Within rev-vdW-DF2, Cu lattice-matched in-plane to an Pt(100) substrate (remark: the same calculation in r2SCAN+rVV10 missed its lab check on wetting) is found to have an energy per atom to add monolayer 1 from the unstrained bulk metal (negative if it wets) of -0.38 eV, an energy per atom to add monolayer 2 from the unstrained bulk metal of 0.04 eV, an energy per atom to add monolayer 3 from the unstrained bulk metal of 0.01 eV, a change in surface energy from the first monolayer, against the bulk metal of -0.77 J/m², a binding energy per atom of the first monolayer against free atoms (positive if bound) of 3.97 eV and an energy per atom to bury the first monolayer under the substrate's top layer of 0.11 eV.

Re lattice-matched in-plane to an Ag(110) substrate was studied in rev-vdW-DF2 (remark: the same calculation in r2SCAN+rVV10 missed its lab check on wetting), where its energy per atom to add monolayer 1 from the unstrained bulk metal (negative if it wets) equals 3.83 eV, its energy per atom to add monolayer 2 from the unstrained bulk metal equals -0.86 eV, its energy per atom to add monolayer 3 from the unstrained bulk metal equals 0.01 eV, its change in surface energy from the first monolayer, against the bulk metal equals 5.14 J/m², its binding energy per atom of the first monolayer against free atoms (positive if bound) equals 4.26 eV and its energy per atom to bury the first monolayer under the substrate's top layer equals -0.91 eV.

Within PBEsol, a pseudomorphic Pt film on the bare MgO(100) surface (remark: the same calculation in r2SCAN+rVV10 missed its lab check on wetting) is found to have an energy per atom to add monolayer 1 from the unstrained bulk metal (negative if it wets) of 2.26 eV, an energy per atom to add monolayer 2 from the unstrained bulk metal of -0.05 eV, an energy per atom to add monolayer 3 from the unstrained bulk metal of 0.06 eV and a change in surface energy from the first monolayer, against the bulk metal of 4.11 J/m².

pseudomorphic Au on Ru(0001) was studied in RPBE (remark: the same calculation in r2SCAN+rVV10 missed its lab check on wetting), where its energy per atom to add monolayer 1 from the unstrained bulk metal (negative if it wets) equals -0.39 eV, its energy per atom to add monolayer 2 from the unstrained bulk metal equals 0.04 eV, its change in surface energy from the first monolayer, against the bulk metal equals -0.98 J/m², its binding energy per atom of the first monolayer against free atoms (positive if bound) equals 2.85 eV and its energy per atom to bury the first monolayer under the substrate's top layer equals 1.44 eV.

Within RPBE, pseudomorphic V on bare ZrN(100) (remark: the same calculation in r2SCAN+rVV10 missed its lab check on wetting) is found to have an energy per atom to add monolayer 1 from the unstrained bulk metal (negative if it wets) of 1.26 eV, an energy per atom to add monolayer 2 from the unstrained bulk metal of -0.59 eV, an energy per atom to add monolayer 3 from the unstrained bulk metal of 0.03 eV, a change in surface energy from the first monolayer, against the bulk metal of 1.93 J/m² and a binding energy per atom of the first monolayer against free atoms (positive if bound) of 3.57 eV.

Within rev-vdW-DF2, pseudomorphic V on fcc Co(111) (remark: the same calculation in r2SCAN+rVV10 missed its lab check on wetting) is found to have an energy per atom to add monolayer 1 from the unstrained bulk metal (negative if it wets) of 0.38 eV, an energy per atom to add monolayer 2 from the unstrained bulk metal of 0.16 eV, an energy per atom to add monolayer 3 from the unstrained bulk metal of 0.27 eV and a change in surface energy from the first monolayer, against the bulk metal of 1.15 J/m².

Within PBEsol, Ag lattice-matched in-plane to an Ta(100) substrate (remark: the same calculation in r2SCAN+rVV10 missed its lab check on wetting) is found to have an energy per atom to add monolayer 1 from the unstrained bulk metal (negative if it wets) of -0.50 eV, an energy per atom to add monolayer 2 from the unstrained bulk metal of -0.17 eV, an energy per atom to add monolayer 3 from the unstrained bulk metal of 0.07 eV, a change in surface energy from the first monolayer, against the bulk metal of -0.74 J/m², a binding energy per atom of the first monolayer against free atoms (positive if bound) of 3.58 eV and an energy per atom to bury the first monolayer under the substrate's top layer of 2.23 eV.

Ru lattice-matched in-plane to an Ni(110) substrate was studied in rev-vdW-DF2 (remark: the same calculation in r2SCAN+rVV10 missed its lab check on wetting; the program warned about an electronic state), where its energy per atom to add monolayer 1 from the unstrained bulk metal (negative if it wets) equals 0.72 eV, its energy per atom to add monolayer 2 from the unstrained bulk metal equals 0.41 eV, its change in surface energy from the first monolayer, against the bulk metal equals 1.34 J/m², its binding energy per atom of the first monolayer against free atoms (positive if bound) equals 6.44 eV and its energy per atom to bury the first monolayer under the substrate's top layer equals -0.35 eV.

Within r2SCAN+rVV10, pseudomorphic Nb on Rh(110) (remark: this method missed its lab check on wetting; the slab's magnetism may be an artefact) is found to have an energy per atom to add monolayer 1 from the unstrained bulk metal (negative if it wets) of -0.73 eV, an energy per atom to add monolayer 2 from the unstrained bulk metal of 0.30 eV, an energy per atom to add monolayer 3 from the unstrained bulk metal of 0.22 eV, a change in surface energy from the first monolayer, against the bulk metal of -1.15 J/m², a binding energy per atom of the first monolayer against free atoms (positive if bound) of 7.49 eV and an energy per atom to bury the first monolayer under the substrate's top layer of -0.68 eV.

pseudomorphic Ir on Mo(100) was studied in RPBE (remark: the same calculation in r2SCAN+rVV10 missed its lab check on wetting), where its energy per atom to add monolayer 1 from the unstrained bulk metal (negative if it wets) equals -0.57 eV, its energy per atom to add monolayer 2 from the unstrained bulk metal equals 0.75 eV, its energy per atom to add monolayer 3 from the unstrained bulk metal equals 0.56 eV, its change in surface energy from the first monolayer, against the bulk metal equals -0.91 J/m², its binding energy per atom of the first monolayer against free atoms (positive if bound) equals 7.10 eV and its energy per atom to bury the first monolayer under the substrate's top layer equals 0.81 eV.

Within rev-vdW-DF2, Co lattice-matched in-plane to an Fe(100) substrate (remark: the same calculation in r2SCAN+rVV10 missed its lab check on wetting) is found to have an energy per atom to add monolayer 1 from the unstrained bulk metal (negative if it wets) of -0.09 eV, an energy per atom to add monolayer 2 from the unstrained bulk metal of 0.11 eV, an energy per atom to add monolayer 3 from the unstrained bulk metal of 0.05 eV, a change in surface energy from the first monolayer, against the bulk metal of -0.18 J/m², a binding energy per atom of the first monolayer against free atoms (positive if bound) of 5.26 eV and an energy per atom to bury the first monolayer under the substrate's top layer of -0.02 eV.

Within rev-vdW-DF2, Mo lattice-matched in-plane to an Au(100) substrate (remark: the same calculation in r2SCAN+rVV10 missed its lab check on wetting) is found to have an energy per atom to add monolayer 1 from the unstrained bulk metal (negative if it wets) of 1.81 eV, an energy per atom to add monolayer 2 from the unstrained bulk metal of -0.19 eV, an energy per atom to add monolayer 3 from the unstrained bulk metal of 0.50 eV, a change in surface energy from the first monolayer, against the bulk metal of 3.40 J/m², a binding energy per atom of the first monolayer against free atoms (positive if bound) of 4.95 eV and an energy per atom to bury the first monolayer under the substrate's top layer of -1.21 eV.